First-principles data

formula, theory, remark, result
monolayer In2Se3-oct stacked on monolayer GeSe, r²SCAN+rVV10, "unreliable, as it has next to no gap", interlayer binding energy per unit area 17.96 meV/Å²; van der Waals gap 3.302 Å; interlayer dipole step 0.639 eV
Co(0001) on Si-ended RuSi(111) (caesium chloride structure), r²SCAN+rVV10, this method failed its lab check, ideal work of separation 3.59 J/m²; metal–substrate work of adhesion Wa (not exceeding 2σ_metal) 3.59 J/m²; equilibrium wetting angle θeq 66 °
CoSi(100)/Sb(0001), r²SCAN+rVV10, -, ideal work of separation 1.22 J/m²; shortest interatomic distance across the interface 2.45 Å; work function difference (film minus the substrate) 0.39 eV
SrZnO2(001)/MoSe2(0001), r²SCAN+rVV10, -, ideal work of separation 0.55 J/m²; shortest interatomic distance across the interface 2.99 Å; dipole potential step across the interface -0.26 eV